Simulation summary

GGA-PBEsol run on MoSiSb (P4/nmm) finished: electronic density of states near the Fermi level (within about 0.2 eV) = 0.693 states/eV per atom, Voigt–Reuss–Hill shear modulus = 65.02 GPa, isotropic Young's modulus in the Voigt–Reuss–Hill (VRH) scheme = 170.4 GPa, c11 = 201.0 GPa, c12 = 155.9 GPa, c13 = 116.2 GPa
r2SCAN meta-GGA run on Cd₂Hg₂SeS₃ (C2) finished: calculated band gap E_g = 0.51 eV